Calculated properties

Crystal, Functional, Remark, ΔH_rxn(298 K) [eV]
overall reaction MoCl4(g) + (2/3) (CH3)2NNH2(g) = Mo(s) + (4/3) HCN(g) + 4 HCl(g), ωB97M(2) with measured sublimation enthalpies, the same calculation in ωB97M-V missed its lab check, 0.99